Simulation summary

crystal, case, functional, remark, NQCC C_Q for ¹⁷O [MHz]
a-InGaZnO4 (cooling rate 270 K/ps), "O atom (bonded to 2 In and 1 Ga; 3.92 Å from the defect) at an O vacancy holding one H (charge +1; as H on metal; the missing O was bonded to 2 In, 1 Ga and 1 Zn; nearest metals In at 2.0 Å, Zn at 2.2 Å, In at 2.8 Å, Ga at 3.3 Å and Ga at 3.5 Å)", LAK on r2SCAN geometries, such values missed their lab check; a learned potential made the glass; includes a lasting rearrangement of the glass, 3.94